Q: What does HSE06-D3(BJ)//r2SCAN+rVV10 give for the reaction Ni* + 2 Cl* + 2 Htfac(g) → Ni vacancy + Ni(tfac)2(g) + 2 HCl(g) (tfac = trifluoroacetylacetonate) at a top Ni atom (originally bonded to 5 Cl) on NiCl2 (10-14) (periodic surface cell, 1.44 nm² in area) (remark: r2SCAN+rVV10 missed its lab check on which materials etch; another spin state is close in energy)?
A: The overall energy of reaction per atom etched is 2.94 eV.

Q: What does HSE06-D3(BJ)//r2SCAN+rVV10 give for the reaction Sc* + 3 F* + H(Me2amd)(g) → Sc vacancy + ScF2(Me2amd)(g) + HF(g) (Me2amd = N,N'-dimethylacetamidinate) at a top Sc atom (originally bonded to 5 F) on ScF3(100) at its fivefold site (periodic surface cell, 1.62 nm² in area) (remark: r2SCAN+rVV10 missed its lab check on which materials etch; the vacancy's form may be peculiar to r2SCAN+rVV10)?
A: The overall energy of reaction per atom etched is 5.66 eV.

Q: What does RPBE//r2SCAN+rVV10 give for the reaction Mg* + 2 Cl* + iPrOH(g) → Mg vacancy + MgCl(OiPr)(g) + HCl(g) at a top Mg atom (originally bonded to 5 Cl) on MgCl2 (10-14) (periodic surface cell, 1.56 nm² in area) (remark: r2SCAN+rVV10 missed its lab check on which materials etch)?
A: The overall energy of reaction per atom etched is 2.85 eV.

Task: estimate the RPBE//r2SCAN+rVV10 result for the etch reaction LaF3(s) + 3 CH4(g) → La(CH3)3(g) + 3 HF(g) of bulk LaF3 [P-3c1] (remark: only r2SCAN+rVV10 has a lab check's verdict).
Answer: overall energy of reaction per atom etched 10.76 eV

Task: estimate the RPBE//r2SCAN+rVV10 result for the etch reaction 1/2 Al2O3(s) + 3 HCl(g) + NH3(g) → AlCl3(NH3)(g) + 1.5 H2O(g) of crystalline Al2O3 [R-3c] (remark: only r2SCAN+rVV10 has a lab check's verdict).
Answer: overall energy of reaction per atom etched -0.89 eV

Task: estimate the r2SCAN+rVV10 result for the reaction Hf* + 4 F* + 3 Hhfac(g) → Hf vacancy + HfF(hfac)3(g) + 3 HF(g) at a top Hf atom (originally bonded to 6 F) on HfF4 (100) (periodic surface cell, 1.52 nm² in area) (remark: this method missed its lab check on which materials etch).
Answer: overall energy of reaction per atom etched 3.04 eV

Task: estimate the ωB97M-V//r2SCAN+rVV10 result for the reaction Ga* + 3 F* + 2 SiCl4(g) → Ga vacancy + GaFCl2(g) + 2 SiFCl3(g) at a top Ga atom (originally bonded to 5 F) on GaF3(01-12) at its fivefold site (periodic surface cell, 2.01 nm² in area) (remark: r2SCAN+rVV10 missed its lab check on which materials etch).
Answer: overall energy of reaction per atom etched 2.68 eV

Q: What does r2SCAN+rVV10 give for the reaction Hf* + 4 F* + C2H6(g) → Hf vacancy + HfF3(C2H5)(g) + HF(g) at a top Hf atom (originally bonded to 6 F) on HfF4(100) (1.52 nm² cell) (remark: this method missed its lab check on which materials etch)?
A: The overall energy of reaction per atom etched is 5.99 eV.

Q: What does ωB97M-V//r2SCAN+rVV10 give for the reaction Hf* + 4 F* + Zn(C2H5)2(g) → Hf vacancy + HfF3(C2H5)(g) + ZnF(C2H5)(g) at a top Hf atom (originally bonded to already come out onto the surface, 6.3 Å from its site, and has 6 F) on fluorinated monoclinic HfO2(-111), with 18.3 F per nm² (in a rebuilt form of the surface, 1.31 nm² cell) (remark: r2SCAN+rVV10 missed its lab check on which materials etch; the surface has many rebuilt forms, and lower ones may exist; the surface is metastable, as it has a lower form)?
A: The overall energy of reaction per atom etched is 3.98 eV.

Task: estimate the HSE06-D3(BJ)//r2SCAN+rVV10 result for the reaction Li* + F* + CO(g) → Li vacancy + LiF(CO)(g) at a top Li atom (originally bonded to 5 F) on LiF (100) (periodic surface cell, 1.18 nm² in area) (remark: not checked against measurements).
Answer: overall energy of reaction per atom etched 3.88 eV

Q: What does HSE06-D3(BJ)//r2SCAN+rVV10 give for the reaction Sn* + 4 F* + Hhfac(g) → Sn vacancy + SnF3(hfac)(g) + HF(g) at a top Sn atom (originally bonded to 6 F) on SnF4 (001) (periodic surface cell, 1.65 nm² in area) (remark: r2SCAN+rVV10 missed its lab check on which materials etch)?
A: The overall energy of reaction per atom etched is 3.88 eV.

Task: estimate the rev-vdW-DF2//r2SCAN+rVV10 result for the reaction Zn* + 2 F* + HCOOH(g) → Zn vacancy + ZnF(HCOO)(g) + HF(g) at a top Zn atom (originally bonded to 4 F and 1 O) on fluorinated wurtzite ZnO(10-10) with 11.9 F/nm² (periodic surface cell, 1.34 nm² in area) (remark: r2SCAN+rVV10 missed its lab check on which materials etch; the surface is metastable, as it has a lower form).
Answer: overall energy of reaction per atom etched 2.12 eV

Q: What does rev-vdW-DF2//r2SCAN+rVV10 give for the reaction Zn* + 2 F* + 2 HCl(g) → ZnCl2(g) + 2 HF(g) at the added Zn atom (originally bonded to 5 F) on ZnF2(110) with one added ZnF2 unit (periodic surface cell, 1.65 nm² in area) (remark: r2SCAN+rVV10 missed its lab check on which materials etch)?
A: The overall energy of reaction per atom etched is 0.57 eV.

Q: What does RPBE//r2SCAN+rVV10 give for the reaction Mg* + 2 F* + HI(g) → Mg vacancy + MgFI(g) + HF(g) at a top Mg atom (originally bonded to 5 F) on MgF2 (110) (periodic surface cell, 1.58 nm² in area) (remark: r2SCAN+rVV10 missed its lab check on which materials etch)?
A: The overall energy of reaction per atom etched is 4.12 eV.

Q: What does r2SCAN+rVV10 give for the etch reaction 1/2 In2O3(s) + 3 HCl(g) + PMe3(g) → InCl3(PMe3)(g) + 1.5 H2O(g) of crystalline In2O3 [Ia-3] (remark: the last uptake includes an O atom's return to its site)?
A: The overall energy of reaction per atom etched is -1.66 eV.

Q: What does HSE06-D3(BJ)//r2SCAN+rVV10 give for the reaction Al* + 3 F* + 2 HI(g) → Al vacancy + AlFI2(g) + 2 HF(g) at a top Al atom (originally bonded to 5 F) on amorphous AlF3 (1.39 nm² cell) (remark: r2SCAN+rVV10 missed its lab check on which materials etch; one site of one small amorphous model)?
A: The overall energy of reaction per atom etched is 4.34 eV.